DFT results

Calculations on one NH3 molecule in amorphous SiO$_2$ network (min.-energy site, 1 cell, d(center–nearest atom) = 2.48 Å in pristine glass, min. contact d(N···Si) = 2.03 Å) with r2SCAN on r2SCAN+rVV10 geometries (remark: not checked against measurements; a learned potential made the glass) yield a solution energy (from the free gas, negative if bound) of -0.52 eV.

Calculations on a Ni$_\text{i}$ center in gallium nitride GaN (charge +2, spin 1, about C3v symmetry, nucleus: Ga with 4 N at 1.93 to 2.01 Å, 4.07 Å from the atom with the most spin, mean of 3 alike) with PBEsol on HSE06 geometries yield a quadrupole coupling eQVzz/h of ⁶⁹Ga of 22.4 MHz and a net spin on the atom (in its Voronoi cell) of 0.019 electrons.

Calculations on the reaction (MeCp)* + O* → cyclo[C(CH2)CHCHCHCH]* + OH* on Ru(0001) with optB88-vdW//rev-vdW-DF2 (remark: the same calculation in rev-vdW-DF2 missed its lab check) yield an activation barrier from the separately adsorbed reactants of 1.32 eV.

Calculations on the splitting of adsorbed SiH$_2$F$_2$ into adsorbed SiHF$_2$ and one hydrogen adatom on the silicon-terminated (10$\bar{1}$1) plane of hexagonal MoSi$_2$ with RPBE//rev-vdW-DF2 (remark: the saddle is mainly another motion than the bond's breaking) yield an activation barrier from the adsorbed reactant of 0.46 eV and an energy of the transition state relative to the gas-phase reactant of 0.55 eV.

Calculations on the first transition state (TS1) for H$_2$PO$_4$⁻ attack on Hf(OH)$_3$-OHf(OH)$_3$ (a cluster representing HfO$_2$) leading to Hf–O bond rupture in water (3 further explicit waters, etchant at 1 mol/L, a path on which the metal first binds the new group; at this point: Hf-O forms) with ωB97M-V/SMD//B3LYP-D4 yield a Hf-O Wiberg bond order (bond to the leaving group) of 0.90, an intrinsic atomic orbital charge on the central Hf of 1.75 e, an intrinsic atomic orbital charge on the leaving O of -0.85 e and a Hf-O Wiberg bond order (forming bond) of 0.12.

With HSE06 on r2SCAN geometries, we obtain for an In atom (bonded to 5 O; 3.88 Å from the defect) (the higher in coupling of 2 such) at an O vacancy holding one H (charge +1; as H on metal; the missing O was bonded to 1 In, 1 Ga and 2 Zn; nearest metals In at 1.9 Å, Zn at 2.0 Å, Zn at 2.1 Å, Ga at 2.2 Å and Ga at 3.6 Å) in In-Ga-Zn oxide (amorphous, 2:1:1 metal atomic ratio) (remark: such values missed their lab check, which had only other elements; a learned potential made the glass; the sign means little, as η is near 1) a quadrupole coupling C_Q of ¹¹⁵In of 269 MHz.

With HSE06, we obtain for S-substitutional Re in freestanding ML 2H-MoS$_{2}$ (remark: a charge is only barely stable; such values missed their lab check) a transition level above valence band (+1/0) of 0.09 eV, a transition level below conduction band (+1/0) of 2.13 eV and a transition level relative to the vacuum level (+1/0) of -6.29 eV.

Calculations on gaseous AsO2I (name: iododioxoarsenic) with binary-encounter-Bethe (BEB) theory on Hartree-Fock orbitals with an ωB97M-V threshold (remark: not checked against measurements) yield a total electron-impact ionization cross section at 100 eV of 9.39 Å², a total electron-impact ionization cross section at 200 eV of 7.52 Å², a total electron-impact ionization cross section at 500 eV of 4.45 Å² and a total electron-impact ionization cross section at 1000 eV of 2.71 Å².